Calculated properties

r²SCAN gives SrMgIn4 (Immm) an energy width ΔE of the hyperbolic window of 0.00 eV and a mean imaginary part of the interband dielectric function from 800 to 2500 nm of 34.
r2SCAN+rVV10 predicts that La3Pt3Bi4 (I-43d) has a nearest-neighbour bond length d(Pt–Bi) of 2.85 Å and a nearest-neighbour bond length d(La–Pt) of 3.11 Å.
r²SCAN gives La2Pd3AuZn4 (P-4m2) an unscreened Drude plasma energy of 4.71 eV, a smallest principal Drude plasma energy ħω_p of 3.85 eV, a first (lowest) plasmon energy of 10.75 eV, a Q_LSP (−ε′/ε″) at 633 nm of 0.40, a total solar absorptance of an opaque surface of 33 % and a VLT (10 nm film) of 31 %.
r²SCAN gives Ti2GaAl5 (Pbam) an aluminum 3p occupation number per atom of 2.2 and an occupied Al 3p band centre relative to E_F of -4.41 eV.
r²SCAN gives Pt4Cu3Ga2 (C2/m) a stiffness coefficient c44 of 73.1 GPa, a stiffness coefficient c55 of 45.0 GPa, a stiffness coefficient c66 of 88.0 GPa, a stiffness coefficient c15 of 43.7 GPa, a stiffness coefficient c25 of -26.0 GPa and a stiffness coefficient c35 of -9.9 GPa.
r2SCAN shifted to the HSE06 gap gives Lu2WO6 (P212121) a long-wavelength refractive index of 2.11, an ε_inf of 4.46, a n at 589 nm of 2.16, a long-wavelength refractive-index anisotropy of 0.035, a birefringence value (Δn) at λ = 589 nm of 0.039 and an Abbe number of 31.
r2SCAN+U predicts that SrCrReO6 (P312) has a density of states effective mass for electrons of 2.3 m0, an effective DOS N_c (T = 300 K) of 8.6e+19 cm^-3, a spacing of the two lowest conduction bands in the spin channel of the CBM of 0.13 eV, an effective mass of holes of 6.3 m0, a m*_DOS,h of 9.0 m0 and a N_V (300 K) of 6.8e+20 cm^-3.
r²SCAN gives GdRh2In (P4/mmm) a reflection dip wavelength λ_dip of 390 nm and a reflectance at the dip of 38 %.
r2SCAN+SOC gives LaIrSe3 (Pnma) a valence-band spin splitting of 0.00 meV, a valence-band spin-splitting coefficient α of 0.00 eV Å, a SOC-induced conduction-band spin splitting of 0.00 meV and a coefficient α of the linear-in-k spin splitting in the conduction band of 0.00 eV Å.
HSE predicts that FePaF6 (Immm) has a calculated lowest direct bandgap of 3.62 eV.
r²SCAN predicts that Sc3ZnGa2 (P-3m1) has a mean net atomic charge of Sc from Bader analysis of 1.40 e, a mean net atomic charge of Zn from Bader analysis of -1.14 e and a mean net atomic charge of Ga from Bader analysis of -1.52 e.
r2SCAN+rVV10 shifted to the HSE06 gap predicts that Ba4Bi2O (I4mm) has a calculated excess of the optical onset over the energy gap of 0.03 eV, a photon energy hν at the 10 per micron onset of direct absorption of 1.95 eV, an optical absorption coefficient for vertical transitions at a wavelength of 589 nm of 16 per μm and a maximum theoretical PV efficiency for a 0.5-micrometer-thick absorber (direct absorption only) of 30.9 %.
r²SCAN gives Ba4NdMn3O12 (R-3m) a T_C (4f magnetic moments excluded) of 61 K.
r²SCAN predicts that Mn2BiTe (P-6m2) has a reflection dip wavelength λ_dip of 470 nm and a reflectance at the dip of 45 %.
r²SCAN gives Cu2AuGa2 (C2/m) a copper 3d occupation number per atom of 9.7, an occupied Cu 3d band centre relative to E_F of -3.37 eV, a gold 5d occupation number per atom of 9.6, an occupied Au 5d band centre relative to E_F of -5.00 eV, a gallium 4s occupation number per atom of 1.3 and an occupied Ga 4s band centre relative to E_F of -6.58 eV.
r²SCAN predicts that HfPdSi (Pnma) has a D(E_F) with spin-orbit interaction of 0.06 per eV per atom.